DFT results

When Ca2Ge4Ir3Pd in P-4m2 is calculated with r²SCAN, the principal component of the electric field gradient at the calcium site is 1.39 ×10²¹ V/m², the quadrupole asymmetry parameter for calcium is 0.31, the Ca quadrupolar coupling constant CQ (absolute value) is 1.37 MHz, the maximum calcium nuclear quadrupole resonance (NQR) frequency is 0.290 MHz, the principal component of the electric field gradient at the palladium site is 6.17 ×10²¹ V/m² and the quadrupole asymmetry parameter for palladium is 0.00.

We ran r²SCAN on MgCrTiS4 in Imma and found that its principal component of the electric field gradient at the magnesium site is 0.12 ×10²¹ V/m², its quadrupole asymmetry parameter for magnesium is 0.61, its Mg quadrupolar coupling constant CQ (absolute value) is 0.596 MHz, its maximum magnesium nuclear quadrupole resonance (NQR) frequency is 0.168 MHz, its principal component of the electric field gradient at the chromium site is -0.82 ×10²¹ V/m² and its quadrupole asymmetry parameter for chromium is 0.39.

We ran r2SCAN+rVV10 on C11H11ClN2O in P21 and found that its principal component of the electric field gradient at the oxygen site is -13.8 ×10²¹ V/m², its quadrupole asymmetry parameter for oxygen is 0.58, its O quadrupolar coupling constant CQ (absolute value) is 8.57 MHz, its maximum oxygen nuclear quadrupole resonance (NQR) frequency is 2.43 MHz, its principal component of the electric field gradient at the chlorine site is 34.5 ×10²¹ V/m² and its quadrupole asymmetry parameter for chlorine is 0.11.

We ran r²SCAN on Ba3O9Te2Zn in P-3m1 and found that its principal component of the electric field gradient at the zinc site is 0.49 ×10²¹ V/m², its quadrupole asymmetry parameter for zinc is 0.00, its Zn quadrupolar coupling constant CQ (absolute value) is 1.45 MHz, its maximum zinc nuclear quadrupole resonance (NQR) frequency is 0.435 MHz, its principal component of the electric field gradient at the tellurium site is -8.10 ×10²¹ V/m² and its quadrupole asymmetry parameter for tellurium is 0.00.